CaIrGa₆ in P4/mmm, tetragonal | DFT (r2SCAN) (remark: metallic, and in good metals electrons carry most of the heat) | B/G: 2.59 | P-wave velocity VP: 4.16 km s⁻¹ | vt: 2.10 km s⁻¹ | average sound speed v_avg: 2.35 km s⁻¹ | Debye temperature TD: 264 K | κph,min: 0.66 W/(m·K)
Sc₃Ru₃GeAs₂ in P6̄2m, hexagonal | DFT (r2SCAN) (remark: metallic, and in good metals electrons carry most of the heat) | B/G: 1.87 | P-wave velocity VP: 6.14 km s⁻¹ | vt: 3.43 km s⁻¹ | average sound speed v_avg: 3.82 km s⁻¹ | Debye temperature TD: 450 K | κph,min: 1.1 W/(m·K)
SrAg₃Ge in P4/nmm, tetragonal | DFT (r2SCAN) (remark: metallic, and in good metals electrons carry most of the heat) | B/G: 2.82 | P-wave velocity VP: 3.58 km s⁻¹ | vt: 1.76 km s⁻¹ | average sound speed v_avg: 1.97 km s⁻¹ | Debye temperature TD: 209 K | κph,min: 0.50 W/(m·K)
Sr₅Zn₄ in C2/m, monoclinic | DFT (r2SCAN) (remark: metallic, and in good metals electrons carry most of the heat) | B/G: 2.86 | P-wave velocity VP: 2.80 km s⁻¹ | vt: 1.36 km s⁻¹ | average sound speed v_avg: 1.53 km s⁻¹ | Debye temperature TD: 140 K | κph,min: 0.29 W/(m·K)
YVFe₄ in F4̄3m, cubic | DFT (r2SCAN) (remark: metallic, and in good metals electrons carry most of the heat) | B/G: 2.01 | P-wave velocity VP: 5.37 km s⁻¹ | vt: 2.94 km s⁻¹ | average sound speed v_avg: 3.27 km s⁻¹ | Debye temperature TD: 397 K | κph,min: 1.0 W/(m·K)
In2V2O7 in Fd-3m | r2SCAN+U | B/G: 3.29 | P-wave velocity VP: 7.01 km s⁻¹ | vt: 3.26 km s⁻¹ | average sound speed v_avg: 3.67 km s⁻¹ | Debye temperature TD: 494 K | κph,min: 1.5 W/(m·K)
BaWO₄ in I4₁/amd, tetragonal | DFT (r2SCAN) | B/G: 4.18 | P-wave velocity VP: 3.70 km s⁻¹ | vt: 1.57 km s⁻¹ | average sound speed v_avg: 1.78 km s⁻¹ | Debye temperature TD: 198 K | κph,min: 0.53 W/(m·K)
K₂AuAs in Cmcm, orthorhombic | r2SCAN+rVV10 | B/G: 2.09 | P-wave velocity VP: 2.88 km s⁻¹ | vt: 1.56 km s⁻¹ | average sound speed v_avg: 1.74 km s⁻¹ | Debye temperature TD: 169 K | κph,min: 0.36 W/(m·K)
ordered CoGa₀.₂₅Al₀.₇₅ in Pmmm, orthorhombic | DFT (r2SCAN) (remark: metallic, and in good metals electrons carry most of the heat) | B/G: 1.39 | P-wave velocity VP: 7.00 km s⁻¹ | vt: 4.24 km s⁻¹ | average sound speed v_avg: 4.69 km s⁻¹ | Debye temperature TD: 619 K | κph,min: 1.7 W/(m·K)
SnSbF5 in Pbcm | r2SCAN+rVV10 | B/G: 1.88 | P-wave velocity VP: 3.01 km s⁻¹ | vt: 1.68 km s⁻¹ | average sound speed v_avg: 1.87 km s⁻¹ | Debye temperature TD: 221 K | κph,min: 0.56 W/(m·K)
Sc₅PdAg₄ in P4/mmm, tetragonal | DFT (r2SCAN) (remark: metallic, and in good metals electrons carry most of the heat) | B/G: 2.71 | P-wave velocity VP: 4.66 km s⁻¹ | vt: 2.32 km s⁻¹ | average sound speed v_avg: 2.60 km s⁻¹ | Debye temperature TD: 288 K | κph,min: 0.71 W/(m·K)
Ti8NiPd3 in P4/mmm | DFT (r2SCAN) (remark: metallic, and in good metals electrons carry most of the heat) | B/G: 2.42 | P-wave velocity VP: 5.90 km s⁻¹ | vt: 3.04 km s⁻¹ | average sound speed v_avg: 3.41 km s⁻¹ | Debye temperature TD: 406 K | κph,min: 1.1 W/(m·K)
ScIrCuSi₂ in I4̄m2, tetragonal | DFT (r2SCAN) (remark: metallic, and in good metals electrons carry most of the heat) | B/G: 2.91 | P-wave velocity VP: 5.45 km s⁻¹ | vt: 2.65 km s⁻¹ | average sound speed v_avg: 2.97 km s⁻¹ | Debye temperature TD: 358 K | κph,min: 0.98 W/(m·K)
alpha-PbO₂ | DFT (r2SCAN) | B/G: 2.73 | P-wave velocity VP: 4.39 km s⁻¹ | vt: 2.18 km s⁻¹ | average sound speed v_avg: 2.44 km s⁻¹ | Debye temperature TD: 304 K | κph,min: 0.85 W/(m·K)
CsErSiS₄ in P2₁2₁2₁, orthorhombic | r2SCAN+rVV10 | B/G: 1.91 | P-wave velocity VP: 3.48 km s⁻¹ | vt: 1.93 km s⁻¹ | average sound speed v_avg: 2.15 km s⁻¹ | Debye temperature TD: 216 K | κph,min: 0.47 W/(m·K)
La₂Au₄ZnSi₃ in P4̄m2, tetragonal | DFT (r2SCAN) (remark: metallic, and in good metals electrons carry most of the heat) | B/G: 2.41 | P-wave velocity VP: 4.17 km s⁻¹ | vt: 2.16 km s⁻¹ | average sound speed v_avg: 2.41 km s⁻¹ | Debye temperature TD: 266 K | κph,min: 0.64 W/(m·K)
BaMgAgZn2 in Imm2 | DFT (r2SCAN) (remark: metallic, and in good metals electrons carry most of the heat) | B/G: 3.35 | P-wave velocity VP: 3.25 km s⁻¹ | vt: 1.50 km s⁻¹ | average sound speed v_avg: 1.69 km s⁻¹ | Debye temperature TD: 174 K | κph,min: 0.42 W/(m·K)
Co₂NiGa₃ in P4/mmm, tetragonal | DFT (r2SCAN) (remark: metallic, and in good metals electrons carry most of the heat) | B/G: 2.30 | P-wave velocity VP: 5.58 km s⁻¹ | vt: 2.93 km s⁻¹ | average sound speed v_avg: 3.28 km s⁻¹ | Debye temperature TD: 428 K | κph,min: 1.2 W/(m·K)
Ca₃LaSi₈ in P4̄m2, tetragonal | DFT (r2SCAN) (remark: metallic, and in good metals electrons carry most of the heat) | B/G: 1.55 | P-wave velocity VP: 6.39 km s⁻¹ | vt: 3.76 km s⁻¹ | average sound speed v_avg: 4.17 km s⁻¹ | Debye temperature TD: 450 K | κph,min: 1.0 W/(m·K)
Y6SiP2Te3 in C2/m | r2SCAN+rVV10 (remark: metallic, and in good metals electrons carry most of the heat) | B/G: 1.52 | P-wave velocity VP: 5.14 km s⁻¹ | vt: 3.04 km s⁻¹ | average sound speed v_avg: 3.37 km s⁻¹ | Debye temperature TD: 338 K | κph,min: 0.71 W/(m·K)
SrMg₂Zn₂Sn₂ in R3̄m, rhombohedral | DFT (r2SCAN) (remark: metallic, and in good metals electrons carry most of the heat) | B/G: 1.88 | P-wave velocity VP: 3.84 km s⁻¹ | vt: 2.14 km s⁻¹ | average sound speed v_avg: 2.38 km s⁻¹ | Debye temperature TD: 247 K | κph,min: 0.55 W/(m·K)
FeSbSe in P2₁/c, monoclinic | DFT (r2SCAN) | B/G: 1.25 | P-wave velocity VP: 5.54 km s⁻¹ | vt: 3.44 km s⁻¹ | average sound speed v_avg: 3.80 km s⁻¹ | Debye temperature TD: 431 K | κph,min: 1.0 W/(m·K)
CaV2O4 in P21/m | r2SCAN+U | B/G: 1.99 | P-wave velocity VP: 7.36 km s⁻¹ | vt: 4.04 km s⁻¹ | average sound speed v_avg: 4.50 km s⁻¹ | Debye temperature TD: 586 K | κph,min: 1.6 W/(m·K)
Lu in R3̄m, rhombohedral | DFT (r2SCAN) (remark: metallic, and in good metals electrons carry most of the heat) | B/G: 1.37 | P-wave velocity VP: 3.03 km s⁻¹ | vt: 1.84 km s⁻¹ | average sound speed v_avg: 2.04 km s⁻¹ | Debye temperature TD: 197 K | κph,min: 0.40 W/(m·K) [experiment: Lu (P63/mmc): longitudinal speed of sound = 2.765 km/s (293 K), transverse speed of sound = 1.574 km/s (293 K), Debye temperature = 166 K (298 K)]